The etch step (*O)3SiF + Cl2(g) → (*O)2SiClF + *OCl (Cl2 breaking the Si-O back bond) on a-SiO2 with 4.1 surface OH sites per nm² (cleavage of the 1.63 Å bond of the Si initially coordinated by F at 1.59 Å and O at 1.60, 1.63 and 1.63 Å, cell area 1.45 nm²) was studied in r²SCAN+rVV10 (remark: its electronic state is in doubt; one patch of a glass that a learned potential made; one site of one small amorphous model; the reference surface relaxed to a lower form; the surface is metastable, as it has a lower form; charges from the smooth valence density), where its overall Bader (AIM) charge on the atoms of gas-phase origin at the TS geometry equals -0.43 e.